Relaxed structures from a DFT study of Li on Be's site in BeO (P63mc)

They can include metastable forms and reference structures, such as a clean host or a free molecule. Learned potentials proposed many of the starting structures, and made any amorphous part.

A periodic cell (Be111LiO112, net moment 1 μB), relaxed in HSE06:
224
Lattice="-1.3454 -11.6513 4.3706 -9.4176 -6.9908 -4.3706 9.4176 2.3303 -8.7411" pbc="T T T"
O -0.001 -7.767 -11.457
O -1.343 -5.438 -11.458
O 1.341 -5.438 -11.458
O 2.691 -3.108 -11.462
Be -0.001 -6.216 -10.918
Be 1.346 -3.884 -10.925
O -1.344 -13.205 -9.277
O 0 -10.877 -9.279
O -1.342 -8.543 -9.266
O 1.342 -8.543 -9.266
O -2.692 -6.213 -9.278
O 0 -6.218 -9.266
O 2.691 -6.213 -9.278
O 1.346 -3.883 -9.277
O 4.037 -3.885 -9.276
O 5.388 -1.564 -9.276
Be -1.341 -14.758 -8.74
Be 0 -12.428 -8.739
Be -1.345 -10.1 -8.739
Be 1.345 -10.1 -8.739
Be -2.692 -7.767 -8.739
Be 0 -7.767 -8.708
Be 2.692 -7.765 -8.739
Be -4.033 -5.439 -8.74
Be -1.347 -5.436 -8.739
Be 1.347 -5.436 -8.739
Be 4.032 -5.437 -8.74
Be 0.002 -3.109 -8.741
Be 2.69 -3.107 -8.742
Be 5.38 -3.109 -8.741
Be 4.043 -0.79 -8.743
Be 6.727 -0.777 -8.739
Be 8.076 1.553 -8.739
O -1.343 -14.759 -7.091
O -2.692 -12.434 -7.093
O 0 -12.433 -7.091
O 2.692 -12.435 -7.093
O -4.038 -10.099 -7.09
O -1.349 -10.113 -7.1
O 1.349 -10.113 -7.1
O 4.037 -10.097 -7.09
O -5.387 -7.764 -7.092
O -2.705 -7.763 -7.1
O 2.705 -7.762 -7.1
O 5.389 -7.766 -7.093
O -4.04 -5.435 -7.091
O -1.357 -5.427 -7.099
O 1.356 -5.427 -7.099
O 4.041 -5.435 -7.091
O 6.729 -5.437 -7.091
O 0 -3.105 -7.09
O 2.696 -3.103 -7.093
O 5.385 -3.109 -7.091
O 8.072 -3.106 -7.088
O 4.041 -0.783 -7.09
O 6.729 -0.779 -7.088
O 0 -7.768 -7.041
Be -2.685 -15.536 -6.555
Be -4.035 -13.207 -6.557
Be -1.345 -13.207 -6.556
Be 1.345 -13.206 -6.556
Be -5.381 -10.874 -6.556
Be -2.694 -10.883 -6.555
Be 0 -10.876 -6.557
Be 2.694 -10.882 -6.555
Be -4.044 -8.544 -6.555
Be 4.044 -8.543 -6.554
Be -5.38 -6.214 -6.554
Be -2.691 -6.214 -6.556
Be 2.691 -6.213 -6.556
Be 5.381 -6.214 -6.555
Be -1.35 -3.877 -6.555
Be 1.351 -3.877 -6.555
Be 4.037 -3.883 -6.556
Be 6.726 -3.883 -6.552
Be 2.693 -1.554 -6.558
Be 5.385 -1.557 -6.554
Be 6.73 0.775 -6.555
Be -1.378 -8.563 -6.541
Be 1.378 -8.563 -6.541
Be 0 -6.177 -6.54
Be 8.075 -1.55 -6.546
O -5.381 -15.537 -4.906
O -2.69 -15.535 -4.906
O -6.729 -13.206 -4.905
O -4.043 -13.214 -4.906
O -1.346 -13.209 -4.905
O 1.346 -13.209 -4.906
O -5.392 -10.879 -4.905
O -2.715 -10.909 -4.906
O 0 -10.877 -4.906
O 2.715 -10.909 -4.906
O 5.39 -10.879 -4.904
O -1.494 -8.63 -4.936
O 1.494 -8.63 -4.936
O -6.739 -8.543 -4.904
O -4.078 -8.547 -4.906
O 4.078 -8.547 -4.906
O 6.74 -8.545 -4.905
O -5.385 -6.212 -4.905
O -2.693 -6.213 -4.906
O 2.693 -6.212 -4.906
O 5.386 -6.213 -4.906
O 0 -6.042 -4.935
O 4.04 -3.881 -4.905
O 6.727 -3.885 -4.907
O -1.364 -3.846 -4.905
O 1.363 -3.846 -4.905
O 5.382 -1.555 -4.906
O 2.696 -1.543 -4.906
Li 0 -7.768 -4.617
Be -6.712 -14.751 -4.364
Be -4.035 -14.761 -4.371
Be -5.38 -12.428 -4.372
Be -2.698 -12.441 -4.373
Be 0 -12.427 -4.375
Be -6.73 -10.095 -4.369
Be -4.045 -10.102 -4.377
Be -1.373 -10.109 -4.39
Be 1.373 -10.109 -4.39
Be 4.044 -10.102 -4.377
Be -8.077 -7.767 -4.368
Be -5.397 -7.767 -4.372
Be -2.714 -7.786 -4.389
Be 2.714 -7.786 -4.389
Be 5.397 -7.768 -4.372
Be -6.726 -5.436 -4.37
Be -4.034 -5.438 -4.374
Be -1.341 -5.408 -4.389
Be 1.341 -5.408 -4.389
Be 4.035 -5.438 -4.375
Be 6.727 -5.437 -4.371
Be 0 -3.097 -4.377
Be 2.699 -3.094 -4.372
Be 5.383 -3.107 -4.369
Be 1.346 -0.778 -4.372
Be 4.039 -0.777 -4.371
O -8.073 -17.088 -2.721
O -6.729 -14.757 -2.721
O -4.042 -14.755 -2.722
O -8.073 -12.426 -2.718
O -5.385 -12.427 -2.721
O -2.695 -12.434 -2.719
O 0.001 -12.427 -2.721
O -6.731 -10.097 -2.718
O -4.04 -10.099 -2.72
O -1.353 -10.105 -2.717
O 1.353 -10.105 -2.717
O 4.04 -10.1 -2.721
O -5.39 -7.766 -2.719
O -2.701 -7.771 -2.716
O 2.701 -7.77 -2.716
O 5.389 -7.769 -2.719
O -4.036 -5.44 -2.721
O -1.348 -5.428 -2.715
O 1.348 -5.427 -2.715
O 4.036 -5.438 -2.72
O -2.695 -3.102 -2.718
O -0.001 -3.103 -2.719
O 2.694 -3.101 -2.718
O 1.344 -0.774 -2.72
O 0 -7.767 -2.476
Be -8.07 -15.536 -2.182
Be -5.381 -15.536 -2.184
Be -9.418 -13.202 -2.18
Be -6.726 -13.203 -2.182
Be -4.041 -13.206 -2.185
Be -1.346 -13.206 -2.186
Be -8.075 -10.87 -2.176
Be -5.386 -10.875 -2.186
Be -2.702 -10.888 -2.188
Be 0 -10.88 -2.19
Be 2.702 -10.888 -2.188
Be -1.436 -8.597 -2.165
Be 1.437 -8.597 -2.165
Be -6.732 -8.543 -2.183
Be -4.054 -8.546 -2.188
Be 4.054 -8.547 -2.188
Be -5.384 -6.214 -2.186
Be -2.695 -6.212 -2.188
Be 2.695 -6.211 -2.189
Be 0 -6.109 -2.163
Be -4.037 -3.886 -2.186
Be -1.352 -3.868 -2.187
Be 1.351 -3.868 -2.187
Be -0.001 -1.55 -2.185
Be 2.689 -1.549 -2.184
O -9.416 -17.865 -0.534
O -8.073 -15.535 -0.536
O -5.385 -15.533 -0.535
O -6.727 -13.205 -0.536
O -4.043 -13.195 -0.534
O -1.346 -13.194 -0.535
O -5.382 -10.873 -0.537
O -2.692 -10.873 -0.536
O 0.001 -10.873 -0.535
O 2.693 -10.874 -0.535
O -4.038 -8.544 -0.535
O -1.349 -8.547 -0.528
O 1.35 -8.547 -0.528
O -2.689 -6.216 -0.534
O 0 -6.209 -0.526
O -1.344 -3.884 -0.533
O 1.343 -3.883 -0.533
O 0 -1.554 -0.534
Be -6.728 -14.759 0
Be -4.045 -14.745 -0.001
Be -5.385 -12.423 0.001
Be -2.694 -12.427 0
Be -4.039 -10.098 0
Be -1.346 -10.114 0.006
Be 1.347 -10.114 0.006
Be -2.706 -7.761 0.007
Be 0 -7.767 0.017
Be -1.359 -5.428 0.009
Be 1.359 -5.427 0.009
Be -0.001 -3.104 0.004
O -1.343 -10.097 1.65
O 0 -7.767 1.649
O -2.691 -12.426 1.651
Be -4.038 -13.202 2.187
Be -2.69 -10.875 2.187
Be 0.001 -10.876 2.188
Be -1.347 -8.545 2.189

A periodic cell (Be111LiO112, charge +1, net moment 2 μB), relaxed in HSE06:
224
Lattice="-1.3454 -11.6513 4.3706 -9.4176 -6.9908 -4.3706 9.4176 2.3303 -8.7411" pbc="T T T"
O 0 -7.769 -11.457
O -1.343 -5.439 -11.459
O 1.342 -5.438 -11.459
O 2.691 -3.107 -11.462
Be 0 -6.216 -10.927
Be 1.346 -3.881 -10.933
O -1.342 -13.205 -9.276
O 0.001 -10.875 -9.276
O -1.342 -8.542 -9.265
O 1.342 -8.542 -9.265
O -2.695 -6.214 -9.282
O 0 -6.217 -9.266
O 2.694 -6.214 -9.281
O 1.347 -3.881 -9.282
O 4.037 -3.885 -9.276
O 5.387 -1.562 -9.276
Be -1.356 -5.432 -8.768
Be 1.357 -5.431 -8.768
Be -1.34 -14.758 -8.741
Be 0 -12.427 -8.738
Be -1.344 -10.101 -8.738
Be 1.345 -10.1 -8.738
Be -2.695 -7.767 -8.744
Be 0 -7.773 -8.734
Be 2.695 -7.767 -8.743
Be -4.037 -5.44 -8.743
Be 4.035 -5.437 -8.743
Be 2.692 -3.104 -8.749
Be 5.377 -3.108 -8.738
Be 4.042 -0.787 -8.743
Be 6.725 -0.778 -8.738
Be 8.076 1.552 -8.741
O -1.342 -14.757 -7.092
O -2.69 -12.431 -7.092
O 0.001 -12.427 -7.09
O 2.693 -12.433 -7.092
O -4.039 -10.099 -7.09
O -1.348 -10.103 -7.095
O 1.349 -10.104 -7.095
O 4.039 -10.098 -7.09
O -5.39 -7.767 -7.094
O -2.706 -7.761 -7.099
O 2.707 -7.761 -7.099
O 5.39 -7.767 -7.093
O -4.041 -5.437 -7.091
O -1.359 -5.426 -7.113
O 1.358 -5.426 -7.113
O 4.04 -5.436 -7.091
O 6.729 -5.437 -7.089
O 0.001 -3.107 -7.095
O 2.694 -3.105 -7.093
O 5.383 -3.11 -7.09
O 8.072 -3.107 -7.087
O 4.039 -0.783 -7.09
O 6.729 -0.781 -7.089
O 0 -7.754 -7.033
Be 0 -6.176 -6.688
Be -2.684 -15.534 -6.562
Be -4.029 -13.208 -6.556
Be -1.343 -13.204 -6.558
Be 1.344 -13.204 -6.557
Be -5.378 -10.876 -6.553
Be -2.694 -10.881 -6.555
Be 0 -10.873 -6.555
Be 2.695 -10.881 -6.555
Be -4.049 -8.546 -6.556
Be 4.05 -8.545 -6.556
Be -5.385 -6.216 -6.556
Be -2.703 -6.217 -6.568
Be 2.704 -6.216 -6.568
Be 5.386 -6.217 -6.556
Be -1.352 -3.871 -6.583
Be 1.353 -3.871 -6.583
Be 4.041 -3.883 -6.559
Be 2.693 -1.552 -6.562
Be 5.384 -1.558 -6.555
Be 6.729 0.773 -6.561
Be -1.387 -8.561 -6.542
Be 1.388 -8.561 -6.542
Be 6.726 -3.884 -6.55
Be 8.073 -1.551 -6.548
O 0 -5.927 -4.984
O -5.381 -15.538 -4.905
O -2.69 -15.533 -4.911
O -6.728 -13.207 -4.902
O -4.041 -13.212 -4.906
O -1.345 -13.205 -4.906
O 1.346 -13.205 -4.906
O -5.391 -10.88 -4.905
O -2.711 -10.9 -4.905
O 0 -10.867 -4.904
O 2.711 -10.901 -4.906
O 5.39 -10.881 -4.905
O -1.489 -8.606 -4.93
O 1.489 -8.606 -4.93
O -6.74 -8.547 -4.905
O -4.079 -8.547 -4.906
O 4.079 -8.547 -4.906
O 6.74 -8.547 -4.906
O -5.388 -6.214 -4.906
O -2.697 -6.213 -4.904
O 2.697 -6.213 -4.904
O 5.389 -6.214 -4.906
O -1.347 -3.873 -4.914
O 1.346 -3.874 -4.914
O 4.038 -3.884 -4.904
O 6.728 -3.884 -4.905
O 2.69 -1.555 -4.907
O 5.381 -1.556 -4.906
Li 0.001 -7.806 -4.541
Be -6.71 -14.753 -4.359
Be -4.036 -14.759 -4.376
Be -1.343 -14.755 -4.382
Be -5.377 -12.428 -4.368
Be -2.696 -12.438 -4.374
Be 0.001 -12.423 -4.377
Be -6.728 -10.096 -4.367
Be -4.047 -10.104 -4.375
Be -1.373 -10.108 -4.385
Be 1.373 -10.108 -4.385
Be 4.047 -10.104 -4.376
Be -8.078 -7.768 -4.369
Be -5.402 -7.769 -4.371
Be -2.732 -7.794 -4.379
Be 2.733 -7.794 -4.38
Be 5.403 -7.77 -4.372
Be -4.058 -5.438 -4.37
Be 4.059 -5.438 -4.371
Be 6.733 -5.437 -4.37
Be 0 -3.088 -4.366
Be 2.72 -3.089 -4.366
Be 5.388 -3.106 -4.369
Be 1.346 -0.779 -4.37
Be 4.04 -0.778 -4.371
Be -1.451 -5.383 -4.336
Be 1.451 -5.383 -4.336
O -8.074 -17.089 -2.72
O -6.727 -14.759 -2.718
O -4.04 -14.758 -2.722
O -8.072 -12.428 -2.716
O -5.383 -12.43 -2.72
O -2.693 -12.435 -2.719
O 0 -12.427 -2.721
O -6.731 -10.1 -2.718
O -4.041 -10.101 -2.72
O -1.353 -10.102 -2.717
O 1.353 -10.102 -2.717
O 4.04 -10.101 -2.721
O -5.39 -7.767 -2.719
O -2.703 -7.772 -2.714
O 2.703 -7.772 -2.714
O 5.39 -7.768 -2.72
O -4.037 -5.441 -2.721
O -1.349 -5.438 -2.719
O 1.349 -5.438 -2.719
O 4.037 -5.44 -2.72
O -2.692 -3.108 -2.722
O -0.001 -3.11 -2.721
O 2.69 -3.107 -2.722
O 1.343 -0.778 -2.721
O 0 -7.77 -2.471
Be -8.071 -15.537 -2.179
Be -5.384 -15.537 -2.186
Be -9.417 -13.203 -2.177
Be -6.726 -13.205 -2.179
Be -4.04 -13.205 -2.188
Be -1.345 -13.202 -2.191
Be -8.074 -10.872 -2.178
Be -5.385 -10.877 -2.185
Be -2.703 -10.889 -2.187
Be 0 -10.881 -2.188
Be 2.703 -10.89 -2.188
Be -4.06 -8.551 -2.184
Be -1.442 -8.602 -2.154
Be 1.442 -8.602 -2.154
Be 4.059 -8.551 -2.186
Be -6.731 -8.546 -2.188
Be -5.389 -6.215 -2.185
Be -2.711 -6.223 -2.172
Be 2.711 -6.222 -2.173
Be -4.042 -3.887 -2.182
Be -1.353 -3.862 -2.174
Be 1.352 -3.862 -2.174
Be -0.001 -1.547 -2.182
Be 2.687 -1.549 -2.183
Be 0 -6.111 -2.139
O -9.416 -17.867 -0.535
O -8.073 -15.535 -0.535
O -5.384 -15.536 -0.534
O -6.726 -13.205 -0.534
O -4.037 -13.206 -0.535
O -1.346 -13.206 -0.536
O -5.381 -10.876 -0.536
O -2.691 -10.878 -0.536
O 0 -10.877 -0.535
O 2.69 -10.877 -0.536
O -4.037 -8.545 -0.534
O -1.35 -8.548 -0.524
O 1.349 -8.548 -0.524
O -2.691 -6.217 -0.532
O 0 -6.211 -0.524
O -1.345 -3.888 -0.534
O 1.343 -3.887 -0.534
O -0.001 -1.558 -0.534
Be -8.077 -17.087 0.001
Be -6.733 -14.757 0.002
Be -4.066 -14.74 0.006
Be -5.386 -12.425 0.002
Be -2.694 -12.428 0.002
Be -4.037 -10.1 0.001
Be -1.346 -10.119 0.01
Be 1.345 -10.119 0.009
Be -2.708 -7.763 0.013
Be 0 -7.773 0.025
Be -1.364 -5.429 0.017
Be 1.363 -5.429 0.017
Be -0.001 -3.105 0.007
O -2.69 -12.43 1.65
O -1.343 -10.099 1.65
O 0.001 -7.767 1.652
Be -4.036 -13.201 2.188
Be -2.688 -10.876 2.187
Be 0 -10.876 2.189
Be -1.346 -8.547 2.191

A periodic cell (Be111LiO112, net moment 1 μB), relaxed in HSE06:
224
Lattice="-1.3454 -11.6513 4.3706 -9.4176 -6.9908 -4.3706 9.4176 2.3303 -8.7411" pbc="T T T"
O 0 -7.766 -11.457
O -1.343 -5.437 -11.459
O 1.342 -5.437 -11.458
O 2.691 -3.107 -11.462
Be 0 -6.215 -10.918
Be 1.346 -3.883 -10.925
O -1.343 -13.204 -9.277
O 0 -10.876 -9.279
O -1.342 -8.542 -9.266
O 1.343 -8.542 -9.266
O -2.691 -6.213 -9.279
O 0 -6.217 -9.266
O 2.691 -6.212 -9.278
O 1.346 -3.882 -9.277
O 4.037 -3.884 -9.276
O 5.389 -1.563 -9.276
Be -1.34 -14.757 -8.74
Be 0 -12.427 -8.739
Be -1.345 -10.099 -8.739
Be 1.345 -10.099 -8.739
Be -2.692 -7.766 -8.739
Be 0 -7.766 -8.708
Be 2.692 -7.764 -8.739
Be -4.033 -5.438 -8.74
Be -1.346 -5.436 -8.739
Be 1.347 -5.435 -8.739
Be 4.032 -5.436 -8.74
Be 0.002 -3.108 -8.741
Be 2.691 -3.106 -8.742
Be 5.38 -3.108 -8.741
Be 4.044 -0.789 -8.743
Be 6.728 -0.776 -8.739
Be 8.076 1.554 -8.74
O -1.342 -14.758 -7.091
O -2.692 -12.433 -7.093
O 0.001 -12.432 -7.091
O 2.692 -12.434 -7.093
O -4.037 -10.098 -7.09
O -1.348 -10.112 -7.1
O 1.349 -10.112 -7.1
O 4.037 -10.096 -7.09
O -5.387 -7.763 -7.092
O -2.705 -7.762 -7.1
O 2.706 -7.762 -7.1
O 5.389 -7.765 -7.093
O -4.04 -5.434 -7.091
O -1.356 -5.426 -7.099
O 1.357 -5.426 -7.099
O 4.041 -5.434 -7.091
O 6.729 -5.436 -7.091
O 0.001 -3.104 -7.09
O 2.696 -3.102 -7.093
O 5.385 -3.108 -7.091
O 8.073 -3.105 -7.088
O 4.041 -0.782 -7.09
O 6.73 -0.778 -7.088
O 0 -7.767 -7.04
Be -2.685 -15.535 -6.555
Be -4.035 -13.206 -6.557
Be -1.344 -13.206 -6.556
Be 1.346 -13.205 -6.556
Be -5.381 -10.873 -6.556
Be -2.693 -10.882 -6.555
Be 0 -10.875 -6.557
Be 2.694 -10.881 -6.555
Be -4.044 -8.543 -6.555
Be 4.044 -8.542 -6.554
Be -5.38 -6.213 -6.555
Be -2.69 -6.213 -6.556
Be 2.691 -6.212 -6.556
Be 5.381 -6.214 -6.555
Be -1.35 -3.876 -6.555
Be 1.351 -3.876 -6.555
Be 4.038 -3.882 -6.556
Be 6.726 -3.882 -6.552
Be 2.694 -1.553 -6.558
Be 5.385 -1.556 -6.555
Be 6.73 0.776 -6.556
Be -1.377 -8.562 -6.541
Be 1.378 -8.562 -6.541
Be 0.001 -6.176 -6.54
Be 8.075 -1.549 -6.546
O -5.381 -15.536 -4.906
O -2.689 -15.534 -4.906
O -6.729 -13.205 -4.905
O -4.043 -13.213 -4.907
O -1.346 -13.208 -4.905
O 1.347 -13.208 -4.906
O -5.391 -10.878 -4.905
O -2.714 -10.908 -4.906
O 0 -10.876 -4.906
O 2.715 -10.908 -4.906
O 5.391 -10.878 -4.904
O -1.494 -8.629 -4.936
O 1.495 -8.629 -4.936
O -6.739 -8.542 -4.904
O -4.078 -8.546 -4.906
O 4.079 -8.546 -4.906
O 6.74 -8.544 -4.905
O -5.385 -6.211 -4.906
O -2.693 -6.212 -4.906
O 2.693 -6.211 -4.906
O 5.386 -6.212 -4.906
O 0 -6.041 -4.935
O 4.04 -3.88 -4.905
O 6.728 -3.884 -4.907
O -1.363 -3.845 -4.905
O 1.364 -3.845 -4.905
O 5.383 -1.554 -4.906
O 2.696 -1.542 -4.906
Li 0 -7.767 -4.617
Be -6.712 -14.75 -4.364
Be -4.034 -14.76 -4.371
Be -5.38 -12.427 -4.372
Be -2.697 -12.44 -4.373
Be 0.001 -12.426 -4.376
Be -6.729 -10.094 -4.369
Be -4.044 -10.101 -4.377
Be -1.372 -10.108 -4.39
Be 1.373 -10.108 -4.39
Be 4.045 -10.101 -4.377
Be -8.077 -7.766 -4.368
Be -5.396 -7.766 -4.372
Be -2.714 -7.785 -4.39
Be 2.714 -7.785 -4.39
Be 5.397 -7.767 -4.372
Be -6.726 -5.435 -4.37
Be -4.034 -5.438 -4.375
Be -1.341 -5.407 -4.389
Be 1.341 -5.407 -4.389
Be 4.035 -5.437 -4.375
Be 6.728 -5.436 -4.371
Be 0 -3.096 -4.377
Be 2.699 -3.093 -4.372
Be 5.384 -3.106 -4.37
Be 1.347 -0.777 -4.372
Be 4.04 -0.776 -4.371
O -8.073 -17.087 -2.721
O -6.728 -14.756 -2.721
O -4.041 -14.754 -2.722
O -8.072 -12.425 -2.718
O -5.384 -12.426 -2.721
O -2.694 -12.433 -2.719
O 0.001 -12.426 -2.721
O -6.73 -10.096 -2.718
O -4.04 -10.098 -2.72
O -1.352 -10.104 -2.717
O 1.354 -10.104 -2.717
O 4.04 -10.099 -2.721
O -5.389 -7.765 -2.719
O -2.7 -7.77 -2.717
O 2.701 -7.769 -2.716
O 5.389 -7.768 -2.719
O -4.035 -5.439 -2.721
O -1.348 -5.427 -2.716
O 1.348 -5.426 -2.716
O 4.036 -5.437 -2.72
O -2.695 -3.101 -2.718
O 0 -3.102 -2.719
O 2.694 -3.1 -2.718
O 1.344 -0.773 -2.721
O 0 -7.766 -2.476
Be -8.07 -15.535 -2.182
Be -5.38 -15.535 -2.184
Be -9.417 -13.201 -2.181
Be -6.726 -13.202 -2.182
Be -4.04 -13.205 -2.185
Be -1.345 -13.205 -2.187
Be -8.075 -10.869 -2.176
Be -5.385 -10.874 -2.186
Be -2.701 -10.887 -2.188
Be 0.001 -10.879 -2.19
Be 2.703 -10.887 -2.188
Be -1.436 -8.596 -2.165
Be 1.437 -8.596 -2.165
Be -6.732 -8.542 -2.183
Be -4.054 -8.545 -2.188
Be 4.054 -8.546 -2.188
Be -5.383 -6.213 -2.186
Be -2.695 -6.211 -2.189
Be 2.696 -6.21 -2.189
Be 0 -6.108 -2.164
Be -4.037 -3.885 -2.186
Be -1.352 -3.867 -2.187
Be 1.352 -3.867 -2.187
Be -0.001 -1.549 -2.185
Be 2.69 -1.548 -2.184
O -9.415 -17.864 -0.534
O -8.073 -15.534 -0.536
O -5.385 -15.532 -0.535
O -6.727 -13.204 -0.537
O -4.043 -13.194 -0.534
O -1.345 -13.193 -0.535
O -5.382 -10.872 -0.537
O -2.691 -10.872 -0.536
O 0.001 -10.872 -0.535
O 2.693 -10.873 -0.536
O -4.038 -8.543 -0.535
O -1.349 -8.546 -0.528
O 1.35 -8.546 -0.528
O -2.689 -6.215 -0.534
O 0 -6.208 -0.526
O -1.344 -3.883 -0.533
O 1.344 -3.882 -0.533
O 0 -1.553 -0.534
Be -6.727 -14.758 0
Be -4.044 -14.744 -0.001
Be -5.385 -12.422 0.001
Be -2.694 -12.426 -0.001
Be -4.038 -10.097 0
Be -1.345 -10.113 0.006
Be 1.347 -10.113 0.006
Be -2.705 -7.76 0.007
Be 0 -7.766 0.017
Be -1.359 -5.427 0.009
Be 1.359 -5.426 0.009
Be 0 -3.103 0.004
O -1.342 -10.096 1.649
O 0.001 -7.766 1.649
O -2.691 -12.425 1.651
Be -4.037 -13.201 2.187
Be -2.689 -10.874 2.187
Be 0.001 -10.875 2.188
Be -1.346 -8.544 2.189
